Relaxed structures from a DFT study of CH2CHNCCH2 adsorbed on Co/Si-terminated CoSi2(110)

They can include metastable forms and reference structures, such as a clean host or a free molecule. Learned potentials proposed many of the starting structures, and made any amorphous part.

A slab (C4Co30H5NSi60), relaxed in rev-vdW-DF2 with the first 54 atoms held:
100
Lattice="11.3475 0 0 -3.7825 10.6985 0 0 0 22.5" pbc="T T F"
Co 0 0 6
Si 6.935 0.446 6
Si 9.456 1.337 6
Co 5.043 1.783 6
Si 0.63 2.229 6
Si 3.152 3.12 6
Co -1.261 3.566 6
Si 5.674 4.012 6
Si 8.195 4.904 6
Co 3.783 5.349 6
Si -0.63 5.795 6
Si 1.891 6.687 6
Co -2.522 7.132 6
Si 4.413 7.578 6
Si 6.935 8.47 6
Co 2.522 8.915 6
Si -1.891 9.361 6
Si 0.63 10.253 6
Si 1.261 0.446 7.891
Co 8.195 0.892 7.891
Si 3.783 1.337 7.891
Si 6.304 2.229 7.891
Co 1.891 2.675 7.891
Si 8.826 3.12 7.891
Si 0 4.012 7.891
Co 6.935 4.458 7.891
Si 2.522 4.904 7.891
Si 5.043 5.795 7.891
Co 0.63 6.241 7.891
Si 7.565 6.687 7.891
Si -1.261 7.578 7.891
Co 5.674 8.024 7.891
Si 1.261 8.47 7.891
Si 3.782 9.361 7.891
Co -0.63 9.807 7.891
Si 6.304 10.253 7.891
Co 0 0 9.783
Si 6.935 0.446 9.783
Si 9.456 1.337 9.783
Co 5.043 1.783 9.783
Si 0.63 2.229 9.783
Si 3.152 3.12 9.783
Co -1.261 3.566 9.783
Si 5.674 4.012 9.783
Si 8.195 4.904 9.783
Co 3.783 5.349 9.783
Si -0.63 5.795 9.783
Si 1.891 6.687 9.783
Co -2.522 7.132 9.783
Si 4.413 7.578 9.783
Si 6.935 8.47 9.783
Co 2.522 8.915 9.783
Si -1.891 9.361 9.783
Si 0.63 10.253 9.783
Co 8.226 0.938 11.648
Co 6.896 4.471 11.629
Co 0.651 6.227 11.593
Co 5.675 8.005 11.61
Si 6.279 10.231 11.646
Si 1.27 0.407 11.663
Si 3.784 1.307 11.661
Si 6.309 2.241 11.66
Co 1.877 2.666 11.738
Si 8.844 3.183 11.75
Si -0.032 4.027 11.733
Si 7.579 6.681 11.7
Si -1.267 7.553 11.684
Si 1.294 8.479 11.685
Si 3.796 9.384 11.674
Co -0.624 9.778 11.669
Si 2.556 4.924 11.756
Si 4.989 5.803 11.76
Si 6.944 0.464 13.531
Co 5.065 1.828 13.506
Si 0.505 2.088 13.469
Si 3.203 3.14 13.503
Si 1.819 6.759 13.512
Si -1.965 9.322 13.498
Si 0.692 10.299 13.499
Co 7.486 10.624 13.485
Si 9.436 1.39 13.578
Si 5.662 4.075 13.582
Si 8.055 4.869 13.585
Si -0.513 5.964 13.559
Co 8.842 7.061 13.579
Si 4.521 7.675 13.56
Si 6.933 8.397 13.566
Co 2.578 8.925 13.557
Co -1.249 3.784 13.723
Co 3.759 5.506 13.787
C 0.889 3.14 14.991
N 2.154 3.617 14.961
C 2.589 4.88 15.455
C -0.246 3.662 15.653
C 3.943 5.074 15.811
H 1.806 5.532 15.853
H -1.003 2.936 15.967
H 4.566 4.203 16.026
H -0.152 4.523 16.323
H 4.194 5.972 16.376

A slab (C4Co30H5NSi60), relaxed in rev-vdW-DF2 with the first 54 atoms held:
100
Lattice="11.3475 0 0 -3.7825 10.6985 0 0 0 22.5" pbc="T T F"
Co 0 0 6
Si 6.935 0.446 6
Si 9.456 1.337 6
Co 5.043 1.783 6
Si 0.63 2.229 6
Si 3.152 3.12 6
Co -1.261 3.566 6
Si 5.674 4.012 6
Si 8.195 4.904 6
Co 3.783 5.349 6
Si -0.63 5.795 6
Si 1.891 6.687 6
Co -2.522 7.132 6
Si 4.413 7.578 6
Si 6.935 8.47 6
Co 2.522 8.915 6
Si -1.891 9.361 6
Si 0.63 10.253 6
Si 1.261 0.446 7.891
Co 8.195 0.892 7.891
Si 3.783 1.337 7.891
Si 6.304 2.229 7.891
Co 1.891 2.675 7.891
Si 8.826 3.12 7.891
Si 0 4.012 7.891
Co 6.935 4.458 7.891
Si 2.522 4.904 7.891
Si 5.043 5.795 7.891
Co 0.63 6.241 7.891
Si 7.565 6.687 7.891
Si -1.261 7.578 7.891
Co 5.674 8.024 7.891
Si 1.261 8.47 7.891
Si 3.782 9.361 7.891
Co -0.63 9.807 7.891
Si 6.304 10.253 7.891
Co 0 0 9.783
Si 6.935 0.446 9.783
Si 9.456 1.337 9.783
Co 5.043 1.783 9.783
Si 0.63 2.229 9.783
Si 3.152 3.12 9.783
Co -1.261 3.566 9.783
Si 5.674 4.012 9.783
Si 8.195 4.904 9.783
Co 3.783 5.349 9.783
Si -0.63 5.795 9.783
Si 1.891 6.687 9.783
Co -2.522 7.132 9.783
Si 4.413 7.578 9.783
Si 6.935 8.47 9.783
Co 2.522 8.915 9.783
Si -1.891 9.361 9.783
Si 0.63 10.253 9.783
Si 1.315 0.457 11.572
Co 1.845 2.674 11.609
Co 6.949 4.465 11.59
Co 0.676 6.254 11.605
Co -0.618 9.826 11.635
Si 3.746 1.361 11.664
Si 6.286 2.277 11.672
Si 8.832 3.148 11.726
Si 0.009 4.056 11.659
Si 2.517 4.88 11.667
Si 5.073 5.756 11.659
Si 7.594 6.677 11.717
Si -1.198 7.589 11.657
Co 5.682 8.005 11.734
Si 1.268 8.485 11.692
Si 3.783 9.369 11.701
Si 6.304 10.251 11.743
Co 8.188 0.914 11.765
Co 0.235 0.079 13.415
Si 6.7 0.594 13.514
Si 9.614 1.427 13.546
Co 4.861 2.035 13.511
Co -1.247 3.866 13.523
Co 3.826 5.087 13.507
Co -2.312 6.964 13.524
Si 4.336 7.341 13.491
Si 7.174 8.517 13.512
Si 0.538 2.393 13.624
Si 5.856 4.083 13.626
Si 8.067 4.882 13.59
Si 1.988 6.631 13.568
Co 2.485 8.947 13.557
Si -1.774 9.241 13.612
Si 0.605 10.371 13.557
Si 2.818 3.037 13.682
Si -0.277 5.931 13.705
N 3.907 9.428 14.849
C 4.871 8.542 14.87
C 7.637 0.167 15.177
C 8.895 1.012 15.302
C 6.275 8.567 15.285
H 8.595 1.981 15.739
H 6.55 7.62 15.776
H 6.63 9.414 15.886
H 6.942 0.288 16.025
H 9.677 0.607 15.962

A slab (C4Co30H5NSi60), relaxed in rev-vdW-DF2 with the first 54 atoms held:
100
Lattice="11.3475 0 0 -3.7825 10.6985 0 0 0 22.5" pbc="T T F"
Co 0 0 6
Si 6.935 0.446 6
Si 9.456 1.337 6
Co 5.043 1.783 6
Si 0.63 2.229 6
Si 3.152 3.12 6
Co -1.261 3.566 6
Si 5.674 4.012 6
Si 8.195 4.904 6
Co 3.783 5.349 6
Si -0.63 5.795 6
Si 1.891 6.687 6
Co -2.522 7.132 6
Si 4.413 7.578 6
Si 6.935 8.47 6
Co 2.522 8.915 6
Si -1.891 9.361 6
Si 0.63 10.253 6
Si 1.261 0.446 7.891
Co 8.195 0.892 7.891
Si 3.783 1.337 7.891
Si 6.304 2.229 7.891
Co 1.891 2.675 7.891
Si 8.826 3.12 7.891
Si 0 4.012 7.891
Co 6.935 4.458 7.891
Si 2.522 4.904 7.891
Si 5.043 5.795 7.891
Co 0.63 6.241 7.891
Si 7.565 6.687 7.891
Si -1.261 7.578 7.891
Co 5.674 8.024 7.891
Si 1.261 8.47 7.891
Si 3.782 9.361 7.891
Co -0.63 9.807 7.891
Si 6.304 10.253 7.891
Co 0 0 9.783
Si 6.935 0.446 9.783
Si 9.456 1.337 9.783
Co 5.043 1.783 9.783
Si 0.63 2.229 9.783
Si 3.152 3.12 9.783
Co -1.261 3.566 9.783
Si 5.674 4.012 9.783
Si 8.195 4.904 9.783
Co 3.783 5.349 9.783
Si -0.63 5.795 9.783
Si 1.891 6.687 9.783
Co -2.522 7.132 9.783
Si 4.413 7.578 9.783
Si 6.935 8.47 9.783
Co 2.522 8.915 9.783
Si -1.891 9.361 9.783
Si 0.63 10.253 9.783
Co 1.868 2.675 11.615
Co 6.937 4.449 11.629
Co 0.659 6.235 11.604
Si 1.211 0.452 11.747
Co 8.184 0.873 11.738
Si 3.754 1.347 11.668
Si 6.285 2.246 11.688
Si 8.826 3.15 11.668
Si -0.004 4.023 11.687
Si 2.531 4.9 11.685
Si 5.049 5.777 11.673
Si 7.593 6.644 11.667
Si -1.226 7.578 11.655
Co 5.698 8.016 11.721
Si 1.226 8.48 11.656
Si 3.744 9.348 11.738
Co -0.666 9.827 11.653
Si 6.327 10.241 11.712
Si 9.55 1.462 13.388
Co 4.952 1.858 13.505
Si 8.179 4.895 13.528
Co 3.771 5.361 13.536
Co -2.409 7.08 13.502
Si 4.352 7.592 13.505
Si 7.121 8.393 13.467
Si 6.829 0.517 13.59
Si 0.689 2.282 13.57
Si 3.067 3.149 13.553
Co -1.247 3.616 13.562
Si 5.68 4.057 13.551
Si -0.505 5.818 13.556
Si 1.868 6.685 13.559
Co 2.413 8.915 13.602
Si -1.877 9.348 13.557
Si 0.596 10.313 13.562
Co 11.27 0.075 13.71
N 4.864 8.704 14.871
C 6.17 9.067 14.958
C 3.644 9.389 15.219
C 7.421 0.185 15.405
C 6.827 10.094 15.667
H 8.346 0.66 15.751
H 3.039 8.814 15.941
H -3.484 9.89 15.95
H 6.594 0.487 16.064
H 10.079 0.039 16.372

A slab (C4Co30H5NSi60), relaxed in rev-vdW-DF2 with the first 54 atoms held:
100
Lattice="11.3475 0 0 -3.7825 10.6985 0 0 0 22.5" pbc="T T F"
Co 0 0 6
Si 6.935 0.446 6
Si 9.456 1.337 6
Co 5.043 1.783 6
Si 0.63 2.229 6
Si 3.152 3.12 6
Co -1.261 3.566 6
Si 5.674 4.012 6
Si 8.195 4.904 6
Co 3.783 5.349 6
Si -0.63 5.795 6
Si 1.891 6.687 6
Co -2.522 7.132 6
Si 4.413 7.578 6
Si 6.935 8.47 6
Co 2.522 8.915 6
Si -1.891 9.361 6
Si 0.63 10.253 6
Si 1.261 0.446 7.891
Co 8.195 0.892 7.891
Si 3.783 1.337 7.891
Si 6.304 2.229 7.891
Co 1.891 2.675 7.891
Si 8.826 3.12 7.891
Si 0 4.012 7.891
Co 6.935 4.458 7.891
Si 2.522 4.904 7.891
Si 5.043 5.795 7.891
Co 0.63 6.241 7.891
Si 7.565 6.687 7.891
Si -1.261 7.578 7.891
Co 5.674 8.024 7.891
Si 1.261 8.47 7.891
Si 3.782 9.361 7.891
Co -0.63 9.807 7.891
Si 6.304 10.253 7.891
Co 0 0 9.783
Si 6.935 0.446 9.783
Si 9.456 1.337 9.783
Co 5.043 1.783 9.783
Si 0.63 2.229 9.783
Si 3.152 3.12 9.783
Co -1.261 3.566 9.783
Si 5.674 4.012 9.783
Si 8.195 4.904 9.783
Co 3.783 5.349 9.783
Si -0.63 5.795 9.783
Si 1.891 6.687 9.783
Co -2.522 7.132 9.783
Si 4.413 7.578 9.783
Si 6.935 8.47 9.783
Co 2.522 8.915 9.783
Si -1.891 9.361 9.783
Si 0.63 10.253 9.783
Co 1.907 2.663 11.627
Co 6.93 4.462 11.649
Co 0.633 6.233 11.598
Co -0.602 9.831 11.636
Si 1.282 0.446 11.67
Co 8.187 0.892 11.737
Si 3.828 1.354 11.746
Si 6.301 2.249 11.683
Si 8.822 3.158 11.674
Si 0.026 4.005 11.662
Si 2.525 4.894 11.687
Si 5.03 5.781 11.666
Si 7.588 6.68 11.688
Si -1.251 7.602 11.667
Co 5.694 8.028 11.742
Si 1.237 8.45 11.651
Si 3.78 9.339 11.657
Si 6.345 10.256 11.733
Si 6.796 0.317 13.44
Si 4.258 7.493 13.386
Si 9.556 1.458 13.457
Si 3.141 3.063 13.538
Co -1.203 3.635 13.508
Si 5.653 4.085 13.49
Si 8.23 4.933 13.537
Si -0.592 5.848 13.534
Co -2.479 7.16 13.523
Co 2.42 8.818 13.503
Co 0.072 0.056 13.62
Si 0.685 2.279 13.599
Co 3.754 5.311 13.567
Si 1.812 6.608 13.571
Si 6.963 8.446 13.626
Si -1.864 9.397 13.55
Si 0.576 10.238 13.594
Co 5.138 1.841 13.677
N 9.025 0.535 14.947
C 6.301 10.404 14.956
C 7.649 0.292 15.227
C 6.734 1.501 15.21
H 7.302 2.438 15.238
C 6.288 9.009 15.424
H 5.355 8.603 15.846
H 3.653 10.187 15.939
H 5.944 1.455 15.971
H 7.145 8.777 16.071

A slab (C4Co30H5NSi60), relaxed in rev-vdW-DF2 with the first 54 atoms held:
100
Lattice="11.3475 0 0 -3.7825 10.6985 0 0 0 22.5" pbc="T T F"
Co 0 0 6
Si 6.935 0.446 6
Si 9.456 1.337 6
Co 5.043 1.783 6
Si 0.63 2.229 6
Si 3.152 3.12 6
Co -1.261 3.566 6
Si 5.674 4.012 6
Si 8.195 4.904 6
Co 3.783 5.349 6
Si -0.63 5.795 6
Si 1.891 6.687 6
Co -2.522 7.132 6
Si 4.413 7.578 6
Si 6.935 8.47 6
Co 2.522 8.915 6
Si -1.891 9.361 6
Si 0.63 10.253 6
Si 1.261 0.446 7.891
Co 8.195 0.892 7.891
Si 3.783 1.337 7.891
Si 6.304 2.229 7.891
Co 1.891 2.675 7.891
Si 8.826 3.12 7.891
Si 0 4.012 7.891
Co 6.935 4.458 7.891
Si 2.522 4.904 7.891
Si 5.043 5.795 7.891
Co 0.63 6.241 7.891
Si 7.565 6.687 7.891
Si -1.261 7.578 7.891
Co 5.674 8.024 7.891
Si 1.261 8.47 7.891
Si 3.782 9.361 7.891
Co -0.63 9.807 7.891
Si 6.304 10.253 7.891
Co 0 0 9.783
Si 6.935 0.446 9.783
Si 9.456 1.337 9.783
Co 5.043 1.783 9.783
Si 0.63 2.229 9.783
Si 3.152 3.12 9.783
Co -1.261 3.566 9.783
Si 5.674 4.012 9.783
Si 8.195 4.904 9.783
Co 3.783 5.349 9.783
Si -0.63 5.795 9.783
Si 1.891 6.687 9.783
Co -2.522 7.132 9.783
Si 4.413 7.578 9.783
Si 6.935 8.47 9.783
Co 2.522 8.915 9.783
Si -1.891 9.361 9.783
Si 0.63 10.253 9.783
Si 1.304 0.468 11.622
Si 3.741 1.331 11.641
Co 1.877 2.708 11.6
Co 6.927 4.468 11.637
Co 0.626 6.205 11.617
Si 1.234 8.433 11.64
Co -0.614 9.79 11.612
Si 6.29 2.232 11.702
Si 8.812 3.128 11.679
Si -0.027 3.989 11.695
Si 2.534 4.912 11.697
Si 5.03 5.811 11.699
Si 7.577 6.672 11.677
Si -1.26 7.552 11.671
Co 5.7 8.063 11.749
Si 3.759 9.359 11.705
Si 6.393 10.269 11.743
Co 8.195 0.877 11.802
Si 6.693 0.429 13.525
Si 9.61 1.291 13.53
Co 4.873 1.846 13.475
Si 5.633 4.026 13.481
Si 8.223 4.883 13.54
Si -0.645 5.769 13.515
Co 8.825 7.12 13.546
Si 4.297 7.56 13.472
Co 2.41 8.841 13.488
Si -1.742 9.258 13.539
Co 0.321 0.042 13.588
Si 0.694 2.268 13.577
Si 3.018 3.161 13.585
Co 10.086 3.524 13.555
Co 3.755 5.347 13.588
Si 1.815 6.626 13.56
Si 0.568 10.262 13.606
Si 6.96 8.455 13.657
N 9.35 0.06 14.934
C 6.698 9.861 14.94
C 7.186 0.858 15.421
H 7.525 1.906 15.413
C 4.464 10.6 15.619
C -3.538 10.334 15.669
H -2.751 9.645 15.978
H 6.31 0.711 16.06
H 4.344 9.688 16.215
H 0.129 0.526 16.293
